{"formula": "SbGa3Se4TeS", "sg": "Cm", "xc": "r²SCAN+SOC", "hole effective mass (harmonic mean over directions) [m0]": 1.057}